Simulation summary

## bare W(110), reaction Mo(CO)6 → Mo(CO)5* + CO* at a full inhibitor layer of butyl(dimethylamino)dimethylsilane (bound by SiMe2(nBu)(NMe2) → SiC8H20N* + ½ H2; 2.0 per nm²), less one molecule per cell,, 1.48 nm² cell, gas at 10 Pa
transition-state theory on optB88-vdW//r²SCAN+rVV10 results
remark: not checked against measurements; from a constrained structure, not a true saddle; its electronic state is in doubt; with estimated vibrations
log10 of the net turnover frequency in s⁻¹ at 150 °C, neglecting competing reactions: 4.2
log10 of the net turnover frequency in s⁻¹ at 250 °C, neglecting competing reactions: 4.2
log10 of the net turnover frequency in s⁻¹ at 350 °C, neglecting competing reactions: 4.1

## amorphous Si3N4 film surface with NH2 and NH site densities of 4.3 and 4.3 nm⁻², respectively, reaction N-H* + MoCl5 → N-MoCl4* + HCl at a full inhibitor layer of butylamine (bound by BuNH2 → C4H11N*; 1.7 per nm²), less one molecule per cell,, 1.16 nm² cell, gas at 10 Pa
transition-state theory on HSE06-D3(BJ)//r²SCAN+rVV10 results
remark: not checked against measurements; an unconfirmed saddle; its edge-sharing tetrahedra may be unusually reactive; its electronic state is in doubt; one patch of a glass that a learned potential made; the separated products may be too high; the slab has a lower form; with estimated vibrations
log10 of the net turnover frequency in s⁻¹ at 250 °C, neglecting competing reactions: 4.1
log10 of the net turnover frequency in s⁻¹ at 400 °C, neglecting competing reactions: 4.1
log10 of the net turnover frequency in s⁻¹ at 550 °C, neglecting competing reactions: 4.0

## amorphous SiO2 surface bearing 4.1 OH groups per nm², reaction O-H* + MoO2Cl2 → O-MoO2Cl* + HCl at a full inhibitor layer of tris(dimethylamino)(methyl)silane (bound by SiMe(NMe2)3 + H* → SiC5H15N2* + C2H7N; 1.4 per nm²), less one molecule per cell,, 1.45 nm² cell, gas at 10 Pa
transition-state theory on r²SCAN+rVV10 results
remark: not checked against measurements; one patch of a glass that a learned potential made; the slab has a lower form; with estimated vibrations
log10 of the net turnover frequency in s⁻¹ at 250 °C, neglecting competing reactions: 0.8
log10 of the net turnover frequency in s⁻¹ at 400 °C, neglecting competing reactions: 0.4
log10 of the net turnover frequency in s⁻¹ at 550 °C, neglecting competing reactions: 0.1

## amorphous Ta2O5 surface bearing 4.7 OH groups per nm², reaction [C5H7O2]* + Ru(tmm)(CO)3 → [C5H7O2]Ru(tmm)(CO)2* + CO (Ru(tmm)(CO)3 = tricarbonyl(trimethylenemethane)ruthenium) at a full inhibitor layer of acetylacetone (enol) (bound by Hacac + OH* → C5H7O2* + H2O; 3.1 per nm²), less one molecule per cell,, 1.27 nm² cell, gas at 10 Pa
transition-state theory on rev-vdW-DF2//r²SCAN+rVV10 results
remark: not checked against measurements; one patch of a glass that a learned potential made; the slab has a lower form; with estimated vibrations
log10 of the net turnover frequency in s⁻¹ at 150 °C, neglecting competing reactions: -13.1
log10 of the net turnover frequency in s⁻¹ at 250 °C, neglecting competing reactions: -10.5
log10 of the net turnover frequency in s⁻¹ at 350 °C, neglecting competing reactions: -8.8

## pristine TiN(100), reaction MoO2Cl2 → MoO2Cl* + Cl* at a full inhibitor layer of ethanethiol (bound by EtSH → C2H5S* + ½ H2; 5.0 per nm²), less one molecule per cell,, 1.78 nm² cell, gas at 10 Pa
transition-state theory on r²SCAN+rVV10 results
remark: not checked against measurements; from a constrained structure, not a true saddle; its electronic state is in doubt; other bonds change too; the inhibitors move aside, over an unknown barrier; the product can fall back, so it assumes a further step that takes 1 s; with estimated vibrations
log10 of the net turnover frequency in s⁻¹ at 250 °C, neglecting competing reactions: -0.6
log10 of the net turnover frequency in s⁻¹ at 400 °C, neglecting competing reactions: -0.3
log10 of the net turnover frequency in s⁻¹ at 550 °C, neglecting competing reactions: 0.0

## amorphous HfO2 surface bearing 6.7 OH groups per nm², reaction MoO2Cl2 → MoO2Cl* + Cl* at a full inhibitor layer of trimethoxy(propyl)silane (bound by Si(nPr)(OMe)3 + H* → SiC5H13O2* + CH4O; 2.5 per nm²), less one molecule per cell,, 1.19 nm² cell, gas at 10 Pa
transition-state theory on rev-vdW-DF2//r²SCAN+rVV10 results
remark: not checked against measurements; from a constrained structure, not a true saddle; one patch of a glass that a learned potential made; the product can fall back, so it assumes a further step that takes 1 s; with estimated vibrations
log10 of the net turnover frequency in s⁻¹ at 250 °C, neglecting competing reactions: -3.3
log10 of the net turnover frequency in s⁻¹ at 400 °C, neglecting competing reactions: -5.6
log10 of the net turnover frequency in s⁻¹ at 550 °C, neglecting competing reactions: -7.1

## amorphous Al2O3 with 7.2 F per nm², reaction MoOCl4 → MoOCl3* + Cl*, 1.11 nm² cell, gas at 10 Pa
transition-state theory on r²SCAN+rVV10 results
remark: this method missed its lab check on sticking probabilities; includes a rearrangement of the surface; one patch of a glass that a learned potential made; the product can fall back, so it assumes a further step that takes 1 s; the slab has a lower form; with estimated vibrations
log10 of the net turnover frequency in s⁻¹ at 150 °C, neglecting competing reactions: -1.6
log10 of the net turnover frequency in s⁻¹ at 250 °C, neglecting competing reactions: -3.5
log10 of the net turnover frequency in s⁻¹ at 350 °C, neglecting competing reactions: -5.3
log10 of the net turnover frequency in s⁻¹ at 450 °C, neglecting competing reactions: -6.6

## clean ruthenium (0001) surface, reaction Hf(NMe2)4 → C8H23HfN4* + H* (by C-H scission; Hf(NMe2)4 = tetrakis(dimethylamido)hafnium) at a full inhibitor layer of 3-hexyne (bound by hexyne → C6H9* + ½ H2; 3.2 per nm²), 1.57 nm² cell, gas at 10 Pa
transition-state theory on optB88-vdW//r²SCAN+rVV10 results
remark: not checked against measurements; a product has no bond to the surface, and might desorb; assumes that the H is carried off; with estimated vibrations
log10 of the net turnover frequency in s⁻¹ at 150 °C, neglecting competing reactions: -16.8
log10 of the net turnover frequency in s⁻¹ at 250 °C, neglecting competing reactions: -14.8
log10 of the net turnover frequency in s⁻¹ at 350 °C, neglecting competing reactions: -13.5

## bare Mo(110), reaction Mo(PhEt)2 → Mo(PhEt)* + PhEt* (Mo(PhEt)2 = bis(ethylbenzene)molybdenum) at a full inhibitor layer of butylphosphonic acid (bound by BuPO3H2 → PC4H10O3* + ½ H2; 5.9 per nm²), less one molecule per cell,, 1.54 nm² cell, gas at 10 Pa
transition-state theory on optB88-vdW//r²SCAN+rVV10 results
remark: not checked against measurements; a structure isn't fully relaxed; a surface atom is drawn up, over an unknown barrier; from a constrained structure, not a true saddle; its electronic state is in doubt; the final products' energy is unknown; the inhibitors move aside, over an unknown barrier; the reference layer relaxed to a lower form; with estimated vibrations
log10 of the net turnover frequency in s⁻¹ at 150 °C, neglecting competing reactions: -93.9
log10 of the net turnover frequency in s⁻¹ at 250 °C, neglecting competing reactions: -76.1
log10 of the net turnover frequency in s⁻¹ at 350 °C, neglecting competing reactions: -64.0